DFT results

Task: estimate the DFT (PBEsol) result for boundary diffusion of B in fcc Rh along the Σ11 (113)[11̄0] symmetric tilt boundary (remark: the same calculation in r2SCAN missed its lab check).
Answer: E_a along [11̄0], with any defect formation energy included 2.15 eV, E_a along [332̄], with any defect formation energy included 2.53 eV, activation energy in the easiest direction minus the bulk value -0.15 eV and activation energy in the easiest direction minus the bulk value, plus the segregation energy -1.14 eV

Q: What does DFT (r2SCAN) give for diffusion of fluorine along the Σ3 (112)[11̄0] symmetrical tilt grain boundary in body-centered cubic tungsten (remark: this method missed its lab check)?
A: The E_a along [11̄0], with any defect formation energy included is 1.28 eV, the E_a along [111̄], with any defect formation energy included is 1.17 eV, the activation energy in the easiest direction minus the bulk value is 0.22 eV and the activation energy in the easiest direction minus the bulk value, plus the segregation energy is -0.93 eV.

Q: What does DFT (r2SCAN) give for O solute diffusion in the bcc Mo lattice (remark: this method missed its lab check; the saddle lies below the minimum in this method, so it's no true barrier)?
A: The activation energy of diffusion, E_a, with any defect formation energy included is -0.02 eV.

Task: estimate the DFT (PBEsol) result for As diffusion in bulk fcc Cu (remark: the same calculation in r2SCAN missed its lab check).
Answer: activation energy of diffusion, E_a, with any defect formation energy included 1.78 eV

Q: What does RPBE give for Ga diffusion along the Σ5 (310)[001] symmetric tilt grain boundary in fcc Au (remark: the same calculation in r2SCAN missed its lab check)?
A: The E_a along [001], with any defect formation energy included is 0.51 eV, the E_a along [13̄0], with any defect formation energy included is 0.54 eV, the activation energy in the easiest direction minus the bulk value is -0.03 eV and the activation energy in the easiest direction minus the bulk value, plus the segregation energy is -0.47 eV.

Q: What does RPBE give for intergranular copper diffusion along the Σ3(111)[11̄0] symmetrical tilt boundary in fcc aluminum (remark: the same calculation in r2SCAN missed its lab check)?
A: The E_a along [11̄0], with any defect formation energy included is 1.00 eV, the E_a along [112̄], with any defect formation energy included is 1.00 eV, the activation energy in the easiest direction minus the bulk value is -0.14 eV and the activation energy in the easiest direction minus the bulk value, plus the segregation energy is -0.13 eV.

Task: estimate the RPBE result for diffusion of host Ru atoms along the [12̄10](101̄2) STGB of HCP ruthenium (remark: the same calculation in r2SCAN missed its lab check).
Answer: E_a along [12̄10], with any defect formation energy included 3.40 eV and E_a along [101̄1̄], with any defect formation energy included 3.86 eV

Task: estimate the RPBE result for diffusion of Re through the fcc Ir lattice (remark: the same calculation in r2SCAN missed its lab check; not relaxed in its magnetic state).
Answer: activation energy of diffusion, E_a, with any defect formation energy included 4.78 eV